DFT results

r2SCAN predicts that NbNiCo4 (space group F-43m) has a formation energy of 0.0 eV/atom.
CHGNet 0.3.0 (machine-learned potential) predicts that SrNiSi (strontium nickel silicide) (space group P4/nmm) (+0.5% isotropic strain within the (001) plane) (remark: doubtful: it relaxed to a cell whose proportions differ from the given one's by over 8%; without LO-TO splitting) has a highest zone-center phonon frequency of 262 cm-1.